DFT results

Formula & Symmetry & Method & Semilocal ionization energy [eV] & CBM depth below vacuum (semi-local functional) [eV] \\
\hline
(100) AlGeAsO₆ surface & P4₂nm & r2SCAN+rVV10 & 8.63 & 5.89 \\